NaLi3H4 [Pm-3m, no. 221] was studied in GGA-PBEsol, where its average electron effective mass equals 0.36 mₑ. Within GGA-PBE, Rb2PdBiAs [Amm2] is found to have an average electron effective mass of 0.20 mₑ. RbKSeBr3Cl3 [R3m] was studied in PBE+D3(BJ) (remark: doubtful), where its average electron effective mass equals 0.46 mₑ. Within r²SCAN, glaserite-type K3NaSe2O8 [P-3m1] is found to have an average electron effective mass of 0.56 mₑ. Within PBE+D3(BJ), a sheet of 2H-SnS2 [P-3m1] (2 layers) is found to have an average electron effective mass of 0.39 mₑ. Within GGA-PBEsol, Sc3In2N5 [Immm, no. 71] is found to have an average electron effective mass of 0.29 mₑ. Mg2GeSiN4 [Pc, no. 7] was studied in PBEsol+D3, where its average electron effective mass equals 0.29 mₑ. Mg8ZnCdO10 [C2/m, no. 12] was studied in GGA-PBEsol, where its average electron effective mass equals 0.31 mₑ.